DFT results

Calculations on Sr<sub>2</sub>ZrTiO<sub>6</sub> (I4/m) with DFT-PBEsol yield a volume of 12.7 Å³/atom. Calculations on GeSiO<sub>4</sub> (C222<sub>1</sub>) with DFT-PBEsol yield a lattice constant a of 7.076 Å, a lattice constant b of 7.080 Å, a lattice constant c of 7.014 Å, a density of 3.114 g/cm³, a mean distance to the nearest neighbour of 1.649 Å and a shortest distance between two atoms of 1.630 Å. Calculations on a (0001)-oriented film of Cu (~13 Å thick, outermost Cu replaced by Ir) with DFT-PBEsol yield a density of states within about 0.2 eV of the Fermi level of 0.761 states/eV per atom. With DFT-PBEsol, we obtain for NaLiS<sub>3</sub> (Cmc2<sub>1</sub>) a density of 2.140 g/cm³, a mean distance to the nearest neighbour of 2.344 Å, a lattice constant a of 6.681 Å, a lattice constant b of 7.819 Å, a lattice constant c of 7.493 Å and a mean distance from Na to its 8 nearest neighbours of 2.998 Å.